First-principles data

Crystal & Space group & System & Method & Mean outward NN displacement Δr around the defect [Å] & Maximum atomic displacement in the host lattice [Å] \\
\hline
Ba2Pt4Ga3Sb & #21 & neutral antimony-on-platinum antisite defect (site 1 of 3), supercell of 30 atoms & r2SCAN & 0.179 & 0.181 \\
Zn4HfSnO8 & #10 & neutral vacant oxygen site (next to 1 Sn and 2 Zn), supercell of 28 atoms & HSE06 & -0.061 & 0.259 \\
AuCu4Sn3 & #25 & neutral vacant tin site (site 1 of 3), supercell of 32 atoms & r2SCAN & 0.129 & 0.395 \\
ordered Mg0.25Cd0.5Zn0.25O & #156 & neutral vacant cadmium site (site 3 of 4), supercell of 48 atoms & r2SCAN & 0.423 & 1.278 \\
V4C2Si & #63 & neutral vacant silicon site, supercell of 42 atoms & r2SCAN & -0.037 & 0.147 \\
Ta4NbVN6 & #174 & neutral vanadium-on-tantalum antisite defect (site 3 of 3), supercell of 36 atoms & r2SCAN & -0.028 & 0.042 \\
CaLaPt4Sn2 & #187 & neutral calcium-on-lanthanum antisite defect, supercell of 32 atoms & r2SCAN & -0.009 & 0.094 \\
ScHf2Ga9 & #123 & neutral gallium-on-scandium antisite defect, supercell of 48 atoms & r2SCAN & -0.038 & 0.040 \\
Ga2Al3BAs6 & #8 & neutral vacant boron site, supercell of 72 atoms & r2SCAN & 0.167 & 0.411 \\
ordered Ga0.875Al0.125Sb & #160 & neutral vacant antimony site (site 5 of 8), supercell of 48 atoms & r2SCAN & -0.450 & 0.803 \\
Ti4Pt3NiGe4 & #38 & neutral vacant germanium site (next to 4 Pt), supercell of 24 atoms & r2SCAN & 0.018 & 0.035 \\
CeAgAs2 & #129 & neutral vacant cerium site, supercell of 32 atoms & PBEsol & -0.043 & 0.122 \\